Calculated properties

Cd4SiGeO8 (F-43m, No. 216) by r2SCAN+D3(BJ) => ε_∞ (isotropic average) 4.183, direction-averaged n(0) 2.045, birefringence (n_e − n_o) 0.000
In3Ga2AsBi4 (Imm2) by PBEsol => average DOS within approximately ±0.2 eV of the Fermi level 0.115 states/eV per atom, G_Hill 16.63 GPa, Hill-averaged Young's modulus 43.97 GPa, isotropic Poisson ratio (VRH) 0.322, longitudinal sound speed in the polycrystalline material 3.021 km s⁻¹, polycrystalline transverse sound velocity 1.548 km s⁻¹
ScInN2 (I-42d, No. 122), keeping the InGaN2 lattice by HSE06 => calculated electronic band gap 3.35 eV
As (Cmce) by r2SCAN+D3(BJ) => frequency of the highest optical mode at Γ in the computed cell 271.2 1/cm
Al2TaNb (Cmmm, No. 65) by HSE06 => average DOS within approximately ±0.2 eV of the Fermi level 0.340 states/eV per atom, mean Fermi speed 6.284 10⁵ m/s
CuAg2Mg (I4/mmm, No. 139), -2.4% biaxial strain parallel to (110) by HSE12s => mean atomic volume 16.2 Å³/atom
Co2CaSi2 (I4/mmm, No. 139), +3% axial strain in the [110] direction by HSE06 => calculated electronic band gap 0.00 eV
HgCdBe2S4 (I-4, No. 82) by PET-OMat-S+D3(BJ) (machine-learned potential) => elastic stiffness constant C44 45.07 GPa, isotropic Poisson ratio (VRH) 0.308, longitudinal sound speed in the polycrystalline material 4.872 km s⁻¹, polycrystalline transverse sound velocity 2.565 km s⁻¹, Debye temperature (elastic) 321.6 K
Sr4CdHgAs4 (Cm), +1% biaxial strain in the (001) plane by vdW-DF2 => E_strained − E_unstrained 1.242 meV/atom, mean in-plane stress (negative in compression) 0.658 GPa
Al2SeSI2 (P-1, No. 2) by LDA (remark: doubtful: it relaxed to a cell whose proportions differ from the given one's by over 8%) => mean atomic volume 29.2 Å³/atom
CaSn3Se4 (Pm-3m) by optB88-vdW => mean atomic volume 28.1 Å³/atom
SnIn2GeS4 (P2/m, No. 10) by HSE06 (remark: without LO-TO splitting) => highest optical phonon frequency at Γ 221 1/cm